Computed values

Formula	Space group	Functional	Remark	ΔE_mix vs. R-3m TlHF2 and R-3m InHF2 [meV/atom]
TlIn2H3F6	C2/m	HSE06	doubtful: it includes the strain energy of another functional's geometry	-0.152